First-principles data

A substitutional gallium impurity at the silicon site in zinc-blende Ge₀.₅Si₀.₅ (ordered model, q = -1, n_def = 1×10²⁰ cm⁻³, without phonon-carrier scattering) was studied in PBEsol (partly with r²SCAN force constants) + T-matrix and Boltzmann transport (remark: the same calculation in r2SCAN missed its lab check on dopants that give free carriers; the real, disordered material conducts heat much less well), where its mode-averaged phonon scattering rate at 0.5 THz due solely to defect-induced mass disorder equals 0.0040 ns⁻¹, its mode-averaged phonon scattering rate at 1 THz due solely to defect-induced mass disorder equals 0.075 ns⁻¹, its mode-averaged phonon scattering rate at 1.5 THz due solely to defect-induced mass disorder equals 0.54 ns⁻¹, its mode-averaged phonon scattering rate at 2 THz due solely to defect-induced mass disorder equals 4.2 ns⁻¹, its mode-averaged phonon scattering rate at 3 THz due solely to defect-induced mass disorder equals 15 ns⁻¹ and its mode-averaged phonon scattering rate at 4 THz due solely to defect-induced mass disorder equals 9.5 ns⁻¹.

Within HSE06 on r²SCAN+rVV10 geometries, the (110) boundary between ferroelectric domains with polarizations 180° apart in tetragonal BaTiO₃ (under -3% biaxial strain in the plane normal to the polar axis) (remark: not checked against measurements; may not be converged with the cell's length) is found to have a DW migration barrier (whole wall, one step) of 138.5 mJ/m².

Within DFT-HSE06, a substitutional boron impurity at the beryllium site in wurtzite BeO (P6₃mc, no. 186) (using elemental reference phases for the atomic chemical potentials) (remark: not checked against measurements) is found to have a formation energy for E_F in the middle of the band gap of 2.41 eV, an equilibrium charge state for a mid-gap Fermi level of 1 e, a formation energy at the VBM for charge state +1 of -2.38 eV and a formation energy at the VBM for charge state -1 of 12.44 eV.

Within DFT-r2SCAN, substitutional Os on the W site at the maximum of the generalized stacking fault energy (GSFE) curve for 1/2[111̄] slip on the (112) plane in W (Im3̄m, no. 229) is found to have a Bader charge on Os at the site closest to the fault plane of -1.12 e, a nearest-neighbour distance of Os at the site closest to the fault plane of 2.648 Å, a net atomic charge of Os from Bader analysis, far from the fault of -1.16 e, a shortest interatomic distance to Os at a site far from the fault of 2.75 Å and a relaxation volume Ω_rel in the bulk-like region distant from the fault of -1.6 Å3.

Randomly distributed C interstitials in intermetallic RhAl (Pm3̄m, no. 221) (N_defects/N_sites = 11.8/100, static ions, directional average) was studied in PBEsol + Kubo-Greenwood (remark: not checked against measurements; a cell changed shape, which a film might not allow; not fully relaxed), where its residual resistivity ρ_0 equals 137 μΩ cm and its concentration-normalised residual resistivity of the defects equals 12 μΩ cm per % of sites.

Within transition-state theory on rev-vdW-DF2//r²SCAN+rVV10, the reaction Ru(acac)2(CO)2 → Ru(acac)2(CO)* + CO* (Ru(acac)2(CO)2 = bis(acetylacetonato)dicarbonylruthenium) on Ru(0001) (clean surface) (lateral cell area 1.57 nm², under 10 Pa of gas) (remark: this method missed its lab check on sticking probabilities; the adsorbed molecule has a nearly broken bond; the product can fall back, so it assumes a further step that takes 1 s) is found to have a log10 of the net rate per site in s⁻¹ at 150 °C, for this reaction in the absence of competing ones of 0.6, a log10 of the net rate per site in s⁻¹ at 250 °C, for this reaction in the absence of competing ones of 0.7, a log10 of the net rate per site in s⁻¹ at 350 °C, for this reaction in the absence of competing ones of 0.8 and a log10 of the net rate per site in s⁻¹ at 450 °C, for this reaction in the absence of competing ones of 0.9.

O interstitial in amorphous In-Zn-O (In:Zn = 2:1) (at a site where it rests at charge 0 as a peroxide ion, with O bonded to In at 2.26 Å, In at 2.31 Å, In at 2.34 Å, and O bonded to In at 2.22 Å, In at 2.33 Å, Zn at 2.47 Å) was studied in HISS (remark: a learned potential made the glass; not checked against measurements, and a related check on crystals missed; a single hole may be bound too weakly; one site in one model), where its transition level ε(0/−) measured down from the CBM equals 0.50 eV, its transition level ε(−/2−) measured down from the CBM equals 1.63 eV, its acceptor ionization energy (0/−) equals 2.35 eV and its transition level ε(−/2−) measured from the VBM equals 1.22 eV.

the Σ49 (9-14)[11-2] symmetric tilt grain boundary in fcc Ir was studied in r²SCAN + Landauer transport (remark: this method missed its lab check), where its area-specific resistance equals 0.626 fΩ m², its mean electron reflection probability equals 56.1 % and its G/A (Landauer) equals 0.8961 ×10¹⁵ S/m².

A Hf atom (bonded to 5 O at 1.96 to 2.12 Å; 2.9 Å from the defect's centre; 2.2 Å into the amorphous HfO2 from the interface) at an O vacancy with added H (charge +3; 0.2 Å into the amorphous InGaZnO4 from the interface) in a stack of amorphous InGaZnO₄ with an amorphous HfO₂ overlayer was studied in PBEsol ΔSCF on HSE06 geometries (remark: atoms' shifts narrowly missed their lab check; one small model of the interface; includes a wider rearrangement of the stack; atoms move off their sites; the passivant doesn't stay bonded at the defect; the frozen core made Hf's shifts 21% too large in test molecules), where its Hf 4f XPS peak shift toward higher binding energy from the average position inside the amorphous HfO₂ before the defect is introduced equals 0.15 eV, its initial-state contribution to the Hf 4f core-level shift relative to the mean line position inside defect-free amorphous HfO₂ equals 0.05 eV and its Hf 4f CLS, screening part (ref. mean line inside defect-free a-HfO₂) equals 0.10 eV.

Within LAK on r²SCAN geometries, a Ga atom (bonded to 4 O at 1.83 to 1.89 Å) in amorphous InGaZnO₄ with a low mass density of 4.75 g cm⁻³ (defect-free, melt-quenched sample 6) (remark: such values missed their lab check; a learned potential made the glass) is found to have a nuclear quadrupole coupling constant C_Q of ⁷¹Ga of -18.3 MHz.

the gas-phase protolysis Ru(CH3)Cp(CO)2 + HI → RuCpI(CO)2 + CH4 was studied in transition-state theory with Eckart tunneling on PBE0-D3(BJ)//ωB97X-D3(BJ) (remark: the same calculation in ωB97M-V missed its lab check on rates), where its log10 rate constant (cm3 molecule-1 s-1, 100 °C, high-P limit) equals -21.2, its log10 rate constant (cm3 molecule-1 s-1, 200 °C, high-P limit) equals -19.6, its log10 rate constant (cm3 molecule-1 s-1, 300 °C, high-P limit) equals -18.5 and its log10 rate constant (cm3 molecule-1 s-1, 400 °C, high-P limit) equals -17.7.

The reaction O-SiH2(NHtBu)* + NH3 → O-SiH2(NH2)* + tBuNH2 (co-reactant's ligand exchange; following O-H* + SiH2(NHtBu)2 → O-SiH2(NHtBu)* + tBuNH2; the grafted Si is bonded to one O of the surface) on silanol-terminated SiO₂(101) in the α-cristobalite structure, α_OH = 4.9 OH/nm² (single silanols only) (slab model with a 1.63 nm² lateral cell) was studied in transition-state theory on ωB97M-V//r²SCAN+rVV10 (remark: r2SCAN+rVV10 missed its lab check on barriers; a higher saddle may lie on the way; a lower path may exist; the products lie above the transition state), where its log10 r (r in s⁻¹ per free site), from the gas phase at 1 Torr and 100 °C equals -3.7, its log10 r (r in s⁻¹ per free site), from the gas phase at 1 Torr and 200 °C equals -2.7, its log10 r (r in s⁻¹ per free site), from the gas phase at 1 Torr and 300 °C equals -2.1, its log10 r (r in s⁻¹ per free site), from the gas phase at 1 Torr and 400 °C equals -1.6, its log10 of the rate constant in s⁻¹ from the adsorbed state at 100 °C equals -0.4 and its log10 of the rate constant in s⁻¹ from the adsorbed state at 200 °C equals 2.1.